Calculated properties

When copper indium tin antimonide (Cu₂In₂SnSb) (P4̄m2, no. 115) is calculated with DFT (PBEsol), the phonon-limited resistivity at 300 K is 10.1 μΩ cm. When intermetallic PtPd₆Au (Fm3̄m, no. 225) is calculated with DFT (PBEsol), the phonon-limited resistivity at 300 K is 9.0 μΩ cm. When tantalum niobium vanadium nitride (Ta₄NbVN₆) (P6̄, no. 174) is calculated with DFT (PBEsol) (remark: doubtful), the phonon-limited resistivity at 300 K is 26.6 μΩ cm. We ran r2SCAN meta-GGA on hafnium tantalum nitride (Hf₃TaN₄) (P6̄m2, no. 187) and found that its phonon-limited resistivity at 300 K is 38.6 μΩ cm.